First-principles data

r²SCAN + T-matrix and Boltzmann transport gives interstitial Li in 3C-SiC (F-43m) (charge +1, no free-carrier scattering) (remark: this method missed its lab check on dopants that give free carriers; the defect's scattering is probably a little low; may not be converged in the phonon mesh) a 300 K lattice thermal conductivity at a defect density of 1E17 cm-3 of 505 W m⁻¹ K⁻¹, a 300 K lattice thermal conductivity at a defect density of 1E18 cm-3 of 503 W m⁻¹ K⁻¹, a κ_lat(300 K) at a defect concentration of 1×10¹⁹ cm⁻³ of 487 W m⁻¹ K⁻¹, a lattice thermal conductivity κ_L (300 K, 1e20 defects/cm³) of 395 W m⁻¹ K⁻¹ and a κ_ph (T = 300 K, n_def = 1 × 10²¹ cm⁻³) of 231 W m⁻¹ K⁻¹.
HSE06 (partly with r²SCAN force constants) + T-matrix and Boltzmann transport predicts that the point defect Pb_{Al} in wurtzite AlN (charge state +1, free-carrier scattering neglected, defect concentration 1 × 10²⁰ cm⁻³) (remark: the same calculation in r2SCAN missed its lab check on dopants that give free carriers; the defect's scattering is probably a little low; from a small supercell, whose images affect the defect strongly) has a lattice thermal conductivity perpendicular to the c axis at 300 K of 113 W m⁻¹ K⁻¹ and a lattice contribution to the thermal conductivity in the c direction at 300 K of 119 W m⁻¹ K⁻¹.